{"compound": "LiSbP2O7", "space_group": "C2, No. 5", "method": "HSE06, on the structure from r2SCAN", "electronic permittivity in HSE06": 3.26}